Simulation summary

* hafnium germanate (space group Cmmm), V_Ge⁰ defect, relative to the pure elements, supercell of 24 atoms: MACE-MPA-0 (machine-learned potential) formation energy 10.16 eV
* MgZnF4, (100) film, about 13 Å thick ({110} on the underlying tetragonal axes): HSE06@PBE computed direct gap E_g,dir 6.695 eV
* Nb2C, (10-10) film, about 8 Å thick: DFT (LDA) work function φ 3.17 eV
* TiGeSi2O8 (space group C2): MACE-MPA-0 (machine-learned potential) arithmetic mean of the Voigt and Reuss shear moduli 26.66 GPa, Young's modulus (Voigt–Reuss–Hill average) 53.75 GPa, highest Gamma-point phonon wavenumber of the calculated cell 1039 1/cm, ν_H 0.008, polycrystalline longitudinal sound velocity 4.615 km/s, polycrystalline transverse sound velocity 3.250 km/s
* HfZrC2 (space group P4/mmm), neutral Zr-on-Hf antisite, 32-atom cell, from the pure elements: TPSS (remark: doubtful: it includes the strain energy of another functional's geometry) formation energy 0.16 eV
* TiAl3 (space group Cmmm), neutral Al vacancy (next to 10 Al and 2 Ti), 36-atom cell, Ti-rich: DFT (r2SCAN) formation energy 0.29 eV
* NbWSe4 (space group P-6m2), neutral Nb vacancy, 54-atom cell: optB88-vdW DOS near E_F (about ±0.4 eV) 0.340 states/eV per atom
* corundum-type indium oxide (space group R-3c), (0001) face, 4.9 Å thick: HSE06@PBE computed E_gap 2.66 eV; vs experiment: bulk In2O3 (corundum type, R-3c): band gap = 3.0 eV (approximate)
* Ga2AlP3 (space group P3m1): DFT (PBE) computed maximum gap around the Fermi energy 1.645 eV, computed highest occupied to lowest unoccupied eigenvalue gap 1.645 eV
* Ge3C2 (space group Cm): PBE+D3(BJ) DOS near E_F (about ±0.4 eV) 0.203 states/eV per atom
* cobalt monoboride (space group Pnma), (001) face, 7.8 Å thick: DFT (PBEsol) work function φ 5.19 eV
* TaMoSe3Te (space group P3m1), Bi_Te defect, 1 out of 4: DFT (PBE) DOS near E_F (about ±0.4 eV) 0.357 states/eV per atom
* PdNi (space group C2/m), (100) face, 8.5 Å thick: DFT (PBEsol) DOS near E_F (about ±0.2 eV) 1.629 states/eV per atom, spin polarization P close to the Fermi level -76.32 %, maximum atom-resolved spin moment 0.846 μB
* CaGa (space group Cmcm), (100) face, 3.9 Å thick: PW91 work function φ 1.44 eV
* WPBr (space group R3m), nanosheet, layer count 5: PBE+D3(BJ) cleaving energy 1.21 J m-2
* Hf2N2O (space group C2/m), (100) face, 4.4 Å thick: PBE0+D3(BJ) valence band maximum below the vacuum level 5.69 eV
* Fe4Ni, (001) film, about 7 Å thick: DFT (PBE) magnetization M 2.36 Bohr magnetons per atom
* zinc-blende AlP (space group F-43m), In substituting for Al, 1 in 16: HSE06@PBE computed maximum gap around the Fermi energy 2.298 eV, computed highest occupied to lowest unoccupied eigenvalue gap 2.298 eV; vs experiment: undoped AlP (zincblende, F-43m): band gap = 2.4 eV (indirect)
* Fe2P-type Pt2Ge, (10-10) face, 11.9 Å thick: DFT (PBE) γ_surf 1.24 J m-2
* SnC (space group P63mc), N substituting for C (site 2 of 3), 1 in 18: DFT (r2SCAN) (remark: doubtful: the moment doesn't fit the electron count, so bands are partly filled on this k-mesh) total spin moment m_s of the cell 0.872 μB, maximum atom-resolved spin moment 0.075 μB
* Si3H, nanosheet, Br-terminated in place of the outermost H: DFT (LDA) CBM depth below vacuum 4.75 eV
* marcasite-type iron diselenide, V_Fe⁰ defect, 24-site supercell: DFT (PBE) (remark: doubtful: the moment doesn't fit the electron count, so bands are partly filled on this k-mesh) total spin moment m_s of the cell 1.163 μB, maximum atom-resolved spin moment 0.326 μB
* Ru4Ge3C (space group R3), V_Ru⁰ defect (site 2 of 2), 32-site supercell: DFT (PBE) (remark: doubtful: the result may have an error that comes from the set-up or the analysis) average nearest-neighbor outward relaxation at the defect site 0.420 Å
* NaCl-type cadmium selenide, (110) face, 12.0 Å thick: RPBE DOS near E_F (about ±0.2 eV) 0.109 states/eV per atom
* C40 NbSi2 (space group P6422), (0001) surface, 6.6 Å film: DFT (PBEsol) DOS near E_F (about ±0.2 eV) 0.890 states/eV per atom
* ZrSn2PtSe8 (space group P2/m), nanosheet, layer count 2: LAK computed direct gap E_g,dir 0.890 eV
* rutile TiO2 (space group P42/mnm), (110) surface, 12.9 Å film: DFT (LDA) γ_surf 0.77 J m-2; vs experiment: TiO2 (rutile, P42/mnm): mean surface energy = 2.2 J/m² (calorimetry)
* Mg4Si3GeN8 (space group P1): hybrid DFT (HSE06) (remark: doubtful: it includes the strain energy of another functional's geometry) enthalpy of mixing ΔH_mix from the Pna21 end members MgGeN2 and MgSiN2 3.722 meV/atom
* Mg2CdZnO4 (space group P3m1), (11-20) surface, 6.6 Å film: DFT (PBEsol) CBM depth below vacuum 4.01 eV
* SnSi5 (space group Imm2), (010) surface, 17.8 Å film, hydrogen-capped: DFT (PBEsol) valence band maximum below the vacuum level 4.26 eV
* Cd2GaTaP4 (space group Pmm2), Ge_Ga defect, 1 out of 4: r²SCAN+rVV10 (remark: doubtful: it includes the strain energy of another functional's geometry) energy of substitution 0.82 eV
* neighborite (sodium magnesium fluoride), (001) face, 5.3 Å thick: HSE06@PBE CBM depth below vacuum 1.74 eV